First-principles data

We ran rev-vdW-DF2//r2SCAN+rVV10 on SiCl4 adsorption on clean Ia-3 In2O3(111) (coverage 0.56 per nm², intact) (remark: not checked against measurements; at best metastable, as a reacted form is lower in r2SCAN+rVV10) and found that its adsorption energy (negative if bound) is -0.53 eV. When the gas-phase dissociative electron attachment e⁻ + SnMeI → SnMe + I⁻ is calculated with ωB97M-V//ωB97X-D3(BJ) (remark: not checked against measurements), the thermochemical threshold energy at 0 K is -0.22 eV. When an O vacancy with added NH near the interface of HfO2/SiO2 on Si0.75Ge0.25(001) strained to Si (0.1 Å into the amorphous SiO2 from interface 1, the upper (001) face of Si0.75Ge0.25 against SiO2) is calculated with r2SCAN (remark: one site in one model; this method missed its lab check), the N-H bond length (charge state 0) is 1.017 Å, the harmonic N-H stretch wavenumber (charge state 0) is 3490 cm-1, the anharmonic N-H stretch wavenumber (charge state 0) is 3345 cm-1, the harmonic N-D stretch wavenumber (charge state 0) is 2550 cm-1 and the anharmonic N-D stretch wavenumber (charge state 0) is 2472 cm-1. We ran r2SCAN+rVV10 on the reaction Hacac → acac* + H* (by O-H scission; Hacac = acetylacetone (enol)) on amorphous MoO3 with 4.1 OH per nm² (a model of molybdenum's native oxide) (1.46 nm² cell) (remark: one patch of a glass that a learned potential made) and found that its H-O distance at the transition state (a bond that the reaction forms) is 1.21 Å, its O-Mo distance at the transition state (a bond that the reaction forms) is 1.93 Å, its O-H distance at the transition state (a bond that the reaction breaks) is 1.19 Å and its lower bound on the transition state's imaginary frequency is 436 cm-1. We ran ωB97M-V//ωB97X-D3(BJ) on gaseous La(iPr-fmd) (name: (N,N'-diisopropylformamidinato)lanthanum) (remark: a ground state's spin is unsure) and found that its change in the cation's energy on relaxing from the neutral's geometry (the cation is rearranged) is -0.02 eV and its change in the anion's energy on relaxing from the neutral's geometry is -0.12 eV. We ran RPBE-D3//r2SCAN+rVV10 on BuNH2 adsorbed on hydroxylated monoclinic HfO2(-111), with 2.3 terminal OH and 2.3 bridging OH per nm² (coverage 0.76 per nm², intact) (remark: not checked against measurements) and found that its adsorption energy (negative if bound) is -1.55 eV. We ran PBE0-D3(BJ)//ωB97X-D3(BJ) on gaseous V(O)H2⁺ (triplet, rearranged, cation of: dihydridooxovanadium) (remark: the singlet is spin-contaminated, so the true gap is probably about twice this) and found that its electronic energy of the singlet relative to the triplet is 0.33 eV. We ran RPBE on the Σ31 (7-32)[11-2] symmetric tilt grain boundary in bcc Mo (remark: the same calculation in r2SCAN missed its lab check) and found that its grain boundary energy is 1.858 J/m². We ran transition-state theory on rev-vdW-DF2//r2SCAN+rVV10 on the reaction O-H* + Ru(EtCp)2 → O-Ru(EtCp)* + EtCpH (Ru(EtCp)2 = bis(ethylcyclopentadienyl)ruthenium) at a full inhibitor layer of (dimethylamino)trimethylsilane (bound by SiMe3(NMe2) + H* → SiC3H9* + C2H7N; 3.4 per nm²), less one molecule per cell, on Si(100)-(2×1), with one OH and one H on each dimer, and every OH on the same side of the row (1.18 nm² cell, gas at 10 Pa) (remark: not checked against measurements; a higher saddle may lie on the way; a spectator ligand has slipped on or left its metal; an unconfirmed saddle; with estimated vibrations) and found that its log10 of the rate constant of the reaction from the adsorbed state in s⁻¹ (250 °C) is -24.8. We ran PBEsol on polar orthorhombic (Pca21) Hf0.5Zr0.5O2 with Ge on 3.12% of the cation sites (stress-free, one quasi-random Zr16Hf15GeO64 cell, uniform polarization reversal with the polar and spacer layers swapping roles) (remark: not checked against measurements) and found that its energy of the reversed state relative to the start, with the dopants left in place is 0.0 meV per formula unit and its spontaneous polarization (half the charge switched along c) is 50.6 μC/cm². We ran HSE06-D3(BJ)//r2SCAN+rVV10 on the etch step (*O)3Si(CH3) + HCl(g) → (*O)3SiCl + CH4(g) (HCl replacing CH3) on a-SiO2 with Si-CH3 species at an areal density of 4.1 nm⁻² (at the Si that starts bonded to O at 1.62, O at 1.64, O at 1.67 and C at 1.85 Å, whose 1.85 Å bond breaks, 1.45 nm² cell) (remark: r2SCAN+rVV10 missed its lab check on barriers; may include the release of crowding strain; one patch of a glass that a learned potential made; one site of one small amorphous model) and found that its activation barrier (from the adsorbed state) is 2.00 eV, its transition-state energy (relative to the separated reactants) is 1.67 eV and its reverse barrier (from the adsorbed products) is 2.93 eV. We ran LAK with a full core hole on r2SCAN geometries on an O atom (neighbours Ga at 1.83 Å (which has 4 O), Zn at 1.92 Å (4 O), Zn at 1.92 Å (4 O); 3.5 Å from the defect) at an O vacancy (charge 0; the missing O was bonded to 2 In and 1 Ga; nearest metals Ga at 1.6 Å, In at 1.7 Å, In at 2.2 Å, Zn at 2.7 Å and Ga at 2.7 Å) in a-In–Ga–Zn–O with cation ratio In:Ga:Zn = 1:3:2 (1 eV broadening, energy scale calibrated to ZnO's measured peak) (remark: not checked against measurements; a learned potential made the glass) and found that its peak cross-section of the O K-edge absorption (1st of 4 peaks) is 0.91 Mb, its peak cross-section of the O K-edge absorption (2nd of 4 peaks) is 0.95 Mb, its peak cross-section of the O K-edge absorption (3rd of 4 peaks) is 0.49 Mb and its peak cross-section of the O K-edge absorption (4th of 4 peaks) is 0.47 Mb. When an interstitial molybdenum impurity in amorphous hydrogenated silicon-rich nitride (SiN:H, 13% H) (charge +2, mean over cells' lowest sites) is calculated with r2SCAN (remark: this method missed its lab check; the glass is a bond-switching model), the distance from Mo to its nearest atom is 1.75 Å. When the gas-phase dissociative electron attachment e⁻ + MoCpCl(CO)2 → MoCp(CO)2⁻ + Cl is calculated with r2SCAN-D4//ωB97X-D3(BJ) (remark: not checked against measurements; a ground state's spin is unsure), the thermochemical threshold energy at 0 K is 2.35 eV. We ran r2SCAN+rVV10 on La in place of Hf paired with a vacancy of O at the 180° domain wall on (100) in polar orthorhombic (Pca21) Hf0.5Zr0.5O2 (with the tetragonal pattern kept and the polar layers in register, cations ordered in planes that alternate along c, charge +1, defect at (0, 0, 0) and (0.25, -0.25, -0.25) of the non-polar parent's cell, 3-fold O site, one defect per 51 Å² of wall) and found that its shortest bond of La (at its best place at the wall) is 2.27 Å, its Bader charge of La (at its best place at the wall) is 2.11 e, its shortest bond of La (in its preferred domain) is 2.27 Å and its Bader charge of La (in its preferred domain) is 2.11 e. We ran harmonic transition-state theory on optB88-vdW//rev-vdW-DF2 on *CH3C(C)C(C)CH2 → *CH2C(C)C(C)CH2 + *H over Ru(0001) (remark: the same calculation in rev-vdW-DF2 missed its lab check on barriers) and found that its log10 of the forward rate constant in s⁻¹ (200 °C) is 3.7, its log10 of the forward rate constant in s⁻¹ (300 °C) is 5.3, its log10 of the forward rate constant in s⁻¹ (400 °C) is 6.4 and its log10 of the backward rate constant in s⁻¹ (300 °C, per site at unit coverages) is 5.5. We ran r2SCAN-D4//ωB97X-D3(BJ) on the gas-phase ion-pair formation e⁻ + Ru(CO)2(CNMe) → Ru(CO)2⁺ + CNMe⁻ (as loosely held pieces) + e⁻ (CNMe: methyl isocyanide) (remark: not checked against measurements) and found that its thermochemical threshold energy at 0 K is 9.71 eV. When a Pca2_1 HfO2 (001) slab in vacuum (6 cation layers) (polar axis c, 1×2 cell, with 2 × (OH⁻ added on the positive face and H⁺ added on the negative face), doped with 2 Lu for Hf and 1 O vacancy per 52 Å² cell, dopants in the outermost cation layer at the polarization's negative face) is calculated with one-shot HSE06 on r2SCAN+rVV10 orbitals and geometries (remark: the same calculation in r2SCAN+rVV10 missed its lab check), the segregation energy from the film's middle (negative if favorable) is -0.04 eV per Lu. When [Sn(HO2)(OH)5]²⁻(aq) (octahedral, singlet, ligand bound by 1 O, protonated at O; ligand, in any protonation state: peroxide) is calculated with B3LYP-D4/C-PCM with no outer waters, the bond length from Sn to the ligand's O is 2.158 Å, the shortest bond length from Sn to hydroxide is 2.071 Å and the longest bond length from Sn to hydroxide is 2.116 Å. When one Ag adatom on unsupported graphene with a double vacancy whose 4 dangling bonds are each capped by one H is calculated with rev-vdW-DF2 on r2SCAN+rVV10 geometries (remark: not checked against measurements), the barrier to pass through the sheet from where it lands is 2.42 eV. When TiNCl3(a) → TiNCl2(a) + Cl(a) on TiN(100)-N/Ti is calculated with RPBE//rev-vdW-DF2 (remark: this method puts whole depositions too far uphill), the reaction energy (each species adsorbed separately) is 0.06 eV. When orthorhombic antipolar ZrO2 (space group No. 61, Pbca) containing samarium on 6.25% of its cation sites and charge-balancing oxygen vacancies on 1.56% of its O sites (stress-free, one quasi-random Zr30Sm2O63 cell) is calculated with r2SCAN+rVV10 (remark: not checked against measurements), the shortest edge of the pseudocubic cell is 5.055 Å, the middle edge of the pseudocubic cell is 5.119 Å and the longest edge of the pseudocubic cell is 5.280 Å. When the P_Ge–P_Ge center in diamond-cubic germanium (in its lowest form at each charge) is calculated with HSE06 (remark: the pair may not be bound), the relaxation volume (charge +1, Fermi level at the valence band top) is -4.1 Å³, the relaxation volume (charge +1, Fermi level at the conduction band bottom) is 4.0 Å³, the slope of the formation energy with tensile biaxial strain in the (001) plane (charge +1, Fermi level at the valence band top) is 24 meV/%, the slope of the formation energy with tensile strain under uniaxial stress along [110] (charge +1, Fermi level at the valence band top, minimum over orientations) is -24 meV/% and the slope of the formation energy with tensile strain under uniaxial stress along [110] (charge +1, Fermi level at the valence band top, maximum over orientations) is 48 meV/%. When an O atom (in C2H3O; bonded to C, and to Ta of the surface) of reacted acetic acid (split into C2H3O (on Ta) and OH (on Ta)) on bare, distorted (100) surface of cubic TaN (coverage 0.65 per nm²) is calculated with r2SCAN on r2SCAN+rVV10 geometries (remark: the thin slab distorts; the surface is metastable, as it has a lower form; other products may be lower), the Bader charge of O (ground state) is -1.19 e, the Bader charge of O (with the core hole, counting its charge) is -0.75 e and the adsorbate's gain of Bader electrons with the core hole (which overstates the charge transfer) is 0.81. When migration of the N interstitial in rhodium monosilicide (Pnma) (in the fastest direction, along [010], under 1 bar each of NH3 and H2, as if the solution stayed dilute and no compound formed) is calculated with RPBE + harmonic transition-state theory on rescaled r2SCAN geometries and vibrations (remark: not checked against measurements), the log10 of the permeability in atoms/(m s) (100 °C) is -26.5, the log10 of the permeability in atoms/(m s) (400 °C) is -4.3 and the log10 of the permeability in atoms/(m s) (800 °C) is 6.2. We ran ωB97M-V//ωB97X-D3(BJ) on the gas-phase electron-impact dissociative ionization SeHF + e⁻ → F⁺ + SeH + 2e⁻ (remark: not checked against measurements) and found that its thermochemical threshold energy at 0 K is 20.69 eV. We ran rev-vdW-DF2//r2SCAN+rVV10 on the etch step HF(g) → F (on 1 Zr) + H (on 1 N) (HF splitting its H-F bond, starting over Zr and N) on ZrN(100) at zero adsorbate coverage (1.36 nm² cell) (remark: not checked against measurements; its electronic state is in doubt) and found that its reaction energy (from the separated reactants to the product) is -1.52 eV. When gaseous Rh(thd)3 (thd: 2,2,6,6-tetramethyl-3,5-heptanedionato) is calculated with ωB97M-V//PBE0-D3(BJ), the ground-state spin multiplicity is 1. We ran harmonic transition-state theory on RPBE//rev-vdW-DF2 on cyclo[C(CH2CH3)(SiCl2)CHCHCHCH]* → cyclo[C(CH2CH3)(SiCl)CHCHCHCH]* + Cl* on Ni-terminated δ-Ni2Si(100) (axes b < a < c) and found that its log10 of the forward rate constant in s⁻¹ (200 °C) is 9.6, its log10 of the forward rate constant in s⁻¹ (300 °C) is 10.2, its log10 of the forward rate constant in s⁻¹ (400 °C) is 10.6 and its log10 of the backward rate constant in s⁻¹ (300 °C, per site at unit coverages) is 9.8. We ran r2SCAN+rVV10 on the etch step *TiF2 + *O + HF(g) + H2O(g) → *TiF2-F + *O-H + H2O(g) (HF splitting its H-F bond over TiF2 and O, with H2O as the proton's relay) on fluorinated anatase TiO2(101), with 5.2 terminal F and 5.2 bridging F per nm² (1.16 nm² cell) (remark: the saddle covers only a later part of the step) and found that its zero-point correction to the activation barrier (from the adsorbed state) is 0.04 eV and its zero-point correction to the transition-state energy (relative to the separated reactants) is 0.21 eV. We ran transition-state theory on optB88-vdW//r2SCAN+rVV10 on bis(ethylcyclopentadienyl)ruthenium adsorbed on a full inhibitor layer of methanethiol (bound by MeSH → CH3S* + ½ H2; 6.1 per nm²) on bare Cu(111) (1.48 nm² cell, gas at 10 Pa) (remark: not checked against measurements; with estimated vibrations) and found that its log10 of the equilibrium fractional coverage by the intact molecule, ignoring reactions (250 °C) is -5.8. When a Hf atom (bonded to 4 Cl, and to O of the surface) of intact adsorbed HfCl4 on MgO(100) (clean surface) (coverage 0.71 per nm²) is calculated with r2SCAN+rVV10 (remark: a bond of the surface opens), the bond length Hf-Cl is 2.42 Å, the bond length Hf-O (to the surface) is 1.92 Å and the height above the adsorbate-free surface's top heavy atom is 2.4 Å.